Computed values

VPtS₂ (space group P6₃/mmc) | DFT (r2SCAN) | quadrupole coupling size (S) 6.00 MHz | highest NQR line (S) 3.00 MHz
C₄H₈O₂S₂ (space group P2₁/c) | r2SCAN+rVV10 | quadrupole coupling size (S) 31.5 MHz | highest NQR line (S) 16.1 MHz
HfMgSr₂S₅ (space group Cmc2₁) | DFT (r2SCAN) | quadrupole coupling size (Hf) 1240 MHz | highest NQR line (Hf) 254 MHz
TiMg₁₄Ca (space group Pm) | DFT (r2SCAN) | quadrupole coupling size (Ti) 8.14 MHz | highest NQR line (Ti) 1.74 MHz
MnLiSb (space group P4/nmm) | DFT (r2SCAN) | quadrupole coupling size (Mn) 9.13 MHz | highest NQR line (Mn) 2.74 MHz | field gradient Vzz (Sb) -1.99 ×10²¹ V/m² | field gradient's asymmetry (Sb) 0.00 | quadrupole coupling size (Sb) 26.2 MHz | highest NQR line (Sb) 7.85 MHz
MoVSrO₆ (space group P1) | r2SCAN+U | quadrupole coupling size (V) 6.87 MHz | highest NQR line (V) 1.47 MHz | field gradient Vzz (Mo) 11.8 ×10²¹ V/m² | field gradient's asymmetry (Mo) 0.57 | quadrupole coupling size (Mo) 6.25 MHz | highest NQR line (Mo) 1.78 MHz
Al₄InCuS₈ (space group R3m) | DFT (r2SCAN) | quadrupole coupling size (In) 0.797 MHz | highest NQR line (In) 0.133 MHz
TlKCs₂F₆ (space group C2/m) | DFT (r2SCAN) | quadrupole coupling size (K) 0.296 MHz | highest NQR line (K) 0.162 MHz | field gradient Vzz (Tl) 0.35 ×10²¹ V/m² | field gradient's asymmetry (Tl) 0.53
TiCuKTeSeS (space group P2₁/m) | DFT (r2SCAN) | quadrupole coupling size (Cu) 9.52 MHz | highest NQR line (Cu) 4.92 MHz | field gradient Vzz (Ti) -2.24 ×10²¹ V/m² | field gradient's asymmetry (Ti) 0.58 | quadrupole coupling size (Ti) 13.4 MHz | highest NQR line (Ti) 2.76 MHz
In₅CoGd (space group P4/mmm) | DFT (r2SCAN) | quadrupole coupling size (Co) 6.60 MHz | highest NQR line (Co) 1.35 MHz
CaLa2Zn9 (space group R-3m) | DFT (r2SCAN) | quadrupole coupling size (La) 36.3 MHz | highest NQR line (La) 7.77 MHz
Pt₄MnLa₂Sb₃ (space group P4̄m2) | DFT (r2SCAN) | quadrupole coupling size (Mn) 11.4 MHz | highest NQR line (Mn) 3.42 MHz
Cu₃Pt₃Ti₂ (space group R32) | DFT (r2SCAN) | quadrupole coupling size (Cu) 23.3 MHz | highest NQR line (Cu) 12.4 MHz
PtNiSr₂O₆ (space group P2₁/c) | r2SCAN+U | quadrupole coupling size (Ni) 0.382 MHz | highest NQR line (Ni) 0.210 MHz
RuCr₃N (space group Pm3̄m) | DFT (r2SCAN) | quadrupole coupling size (Ru) 8.70 MHz | highest NQR line (Ru) 2.61 MHz | field gradient Vzz (N) -0.21 ×10²¹ V/m² | field gradient's asymmetry (N) 0.00 | quadrupole coupling size (N) 0.104 MHz | highest NQR line (N) 0.078 MHz
BiSbAs (space group C2/m) | r2SCAN+rVV10 | quadrupole coupling size (Sb) 86.4 MHz | highest NQR line (Sb) 23.0 MHz | field gradient Vzz (As) 6.70 ×10²¹ V/m² | field gradient's asymmetry (As) 0.84 | quadrupole coupling size (As) 50.4 MHz | highest NQR line (As) 28.0 MHz
Nb₂ZrAs (space group Cmcm) | DFT (r2SCAN) | quadrupole coupling size (Nb) 41.4 MHz | highest NQR line (Nb) 6.76 MHz | field gradient Vzz (As) 2.21 ×10²¹ V/m² | field gradient's asymmetry (As) 0.17 | quadrupole coupling size (As) 16.6 MHz | highest NQR line (As) 8.34 MHz
RuNi₂Ti (space group P4/mmm) | DFT (r2SCAN) | quadrupole coupling size (Ni) 8.37 MHz | highest NQR line (Ni) 4.21 MHz | field gradient Vzz (Ru) -6.02 ×10²¹ V/m² | field gradient's asymmetry (Ru) 0.00 | quadrupole coupling size (Ru) 66.9 MHz | highest NQR line (Ru) 20.1 MHz
Zn₁₁CuCa (space group C2/m) | DFT (r2SCAN) | quadrupole coupling size (Cu) 2.34 MHz | highest NQR line (Cu) 1.22 MHz
gamma-magnesium hydride | DFT (r2SCAN) | quadrupole coupling size (H) 0.036 MHz | highest NQR line (H) 0.033 MHz
AlCuPdZr (space group P6̄m2) | DFT (r2SCAN) | quadrupole coupling size (Cu) 4.71 MHz | highest NQR line (Cu) 2.35 MHz | field gradient Vzz (Al) 3.51 ×10²¹ V/m² | field gradient's asymmetry (Al) 0.00 | quadrupole coupling size (Al) 12.4 MHz | highest NQR line (Al) 3.73 MHz
Am₂CuCsSe₄ (space group Cmcm) | r2SCAN+rVV10 | quadrupole coupling size (Cu) 9.61 MHz | highest NQR line (Cu) 5.23 MHz
Cs2SrCu2I6 (space group C2/m) | r2SCAN+rVV10 | quadrupole coupling size (Sr) 10.6 MHz | highest NQR line (Sr) 1.69 MHz | field gradient Vzz (Cu) 9.00 ×10²¹ V/m² | field gradient's asymmetry (Cu) 0.03 | quadrupole coupling size (Cu) 47.9 MHz | highest NQR line (Cu) 24.0 MHz
RhK₂CsCl₆ (space group Pmmn) | r2SCAN+rVV10 | quadrupole coupling size (K) 1.83 MHz | highest NQR line (K) 0.994 MHz | field gradient Vzz (Rh) 0.49 ×10²¹ V/m² | field gradient's asymmetry (Rh) 0.92
CoCrTa (space group Imma) | DFT (r2SCAN) | quadrupole coupling size (Cr) 6.40 MHz | highest NQR line (Cr) 3.44 MHz | field gradient Vzz (Co) 3.13 ×10²¹ V/m² | field gradient's asymmetry (Co) 0.88 | quadrupole coupling size (Co) 31.7 MHz | highest NQR line (Co) 6.24 MHz
GaPdNb (space group I4mm) | DFT (r2SCAN) | quadrupole coupling size (Pd) 7.30 MHz | highest NQR line (Pd) 2.19 MHz | field gradient Vzz (Ga) -3.80 ×10²¹ V/m² | field gradient's asymmetry (Ga) 0.00 | quadrupole coupling size (Ga) 15.7 MHz | highest NQR line (Ga) 7.85 MHz
ULiCsBr₆ (space group P3̄1c) | r2SCAN+U | quadrupole coupling size (Li) 0.0069 MHz | highest NQR line (Li) 0.0035 MHz | field gradient Vzz (Br) 8.48 ×10²¹ V/m² | field gradient's asymmetry (Br) 0.68 | quadrupole coupling size (Br) 63.3 MHz | highest NQR line (Br) 34.0 MHz
La2Ni3InSi4 (space group P-4m2) | DFT (r2SCAN) | quadrupole coupling size (In) 110 MHz | highest NQR line (In) 18.3 MHz
C₁₄H₂₆MnO₂₀S₂ (space group P1̄) | r2SCAN+U+rVV10 | quadrupole coupling size (S) 3.43 MHz | highest NQR line (S) 1.85 MHz
NbNpBa₂O₆ (space group C2/m) | r2SCAN+U | quadrupole coupling size (Nb) 7.63 MHz | highest NQR line (Nb) 1.18 MHz
Ce₂LaGe (space group P2₁/m) | DFT (r2SCAN) | quadrupole coupling size (Ge) 7.98 MHz | highest NQR line (Ge) 1.33 MHz
Cd₃LiKO₄ (space group Cm) | DFT (r2SCAN) | quadrupole coupling size (Li) 0.111 MHz | highest NQR line (Li) 0.060 MHz